Calculated properties

rev-vdW-DF2 predicts that the reaction Al(EtCp)Cl2* → Al(EtCp)Cl* + Cl* on Al-terminated RuAl(100) (remark: this method missed its lab check; the saddle has no imaginary mode on a rigid slab; the top lies below the separated reactants or products) has a reaction barrier measured from the adsorbed reactant of 0.36 eV and a transition-state energy relative to the gas-phase reactant of -2.13 eV.
r2SCAN-D4//ωB97X-D3(BJ) gives the gas-phase dissociative electron attachment e⁻ + TiCl3(OPh) → TiCl3 + OPh⁻ (remark: not checked against measurements) a 0 K thermochemical limit for the reaction of 1.27 eV.
PBEsol on HSE06 geometries gives B on Si's site next to P on Si's site in β-Si3N4 (space group P63/m) (charge +1, spin 1/2, about C1 symmetry, nucleus: P with 4 N at 1.65 to 1.67 Å, part of the defect, 4.1 Å from the atom with the most spin) (remark: the isotropic part lacks core polarization; in a test radical the isotropic part was over 25% off the all-electron value) an isotropic hfcc a(³¹P) of -4.61 MHz and a b(³¹P) (A∥ = a + 2b) of 0.23 MHz.
ωB97M(2)//PBE0-D3(BJ) predicts that the gas-phase reaction Zr(OMe)4(OH2) → Zr(OMe)4 + H2O (remark: not checked against measurements) has a bond dissociation energy at 298 K (as an enthalpy) of 40.2 kJ/mol.